Computed values

ωB97X-D3(BJ) gives the formation of PtH(OH)(PF3)3 from Pt(PF3)3 and H2O by gas-phase oxidative addition a q_Hirshfeld(Pt) in the first reactant of -0.03 e, a bond distance d(O–H) (reactant 2, reacting bond) of 0.96 angstrom, an O–H Mayer bond order in the second reactant (reacting bond) of 1.00 and a q_Hirshfeld(O) in reactant 2 of -0.33 e.

ωB97X-D3(BJ) gives the formation of PtH(CH3)2(NH2) from Pt(CH3)2 and NH3 by gas-phase oxidative addition a q_Hirshfeld(Pt) in the first reactant of 0.17 e, a bond distance d(N–H) (reactant 2, reacting bond) of 1.01 angstrom, a N–H Mayer bond order in the second reactant (reacting bond) of 1.00 and a q_Hirshfeld(N) in reactant 2 of -0.33 e.

ωB97X-D3(BJ) predicts that the formation of PtH(SiH3)(PF3)3 from Pt(PF3)3 and SiH4 by gas-phase oxidative addition has a q_Hirshfeld(Pt) in the first reactant of -0.03 e, a bond distance d(Si–H) (reactant 2, reacting bond) of 1.48 angstrom, a Si–H Mayer bond order in the second reactant (reacting bond) of 0.96 and a q_Hirshfeld(Si) in reactant 2 of 0.29 e.

ωB97X-D3(BJ) gives the formation of PtH(CH3)3 from Pt(CH3)2 and CH4 by gas-phase oxidative addition a q_Hirshfeld(Pt) in the first reactant of 0.17 e, a bond distance d(C–H) (reactant 2, reacting bond) of 1.10 angstrom, a C–H Mayer bond order in the second reactant (reacting bond) of 1.00 and a q_Hirshfeld(C) in reactant 2 of -0.17 e.

ωB97X-D3(BJ) gives the formation of Pt(SiH2Cl)(CH3)2Cl from Pt(CH3)2 and SiH2Cl2 by gas-phase oxidative addition a q_Hirshfeld(Pt) in the first reactant of 0.17 e, a bond distance d(Si–Cl) (reactant 2, reacting bond) of 2.04 angstrom, a Si–Cl Mayer bond order in the second reactant (reacting bond) of 1.18 and a q_Hirshfeld(Si) in reactant 2 of 0.35 e.

ωB97X-D3(BJ) gives the formation of PtH(CH3)2Cl from Pt(CH3)2 and HCl by gas-phase oxidative addition a q_Hirshfeld(Pt) in the first reactant of 0.17 e, a bond distance d(Cl–H) (reactant 2, reacting bond) of 1.28 angstrom, a Cl–H Mayer bond order in the second reactant (reacting bond) of 0.99 and a q_Hirshfeld(Cl) in reactant 2 of -0.13 e.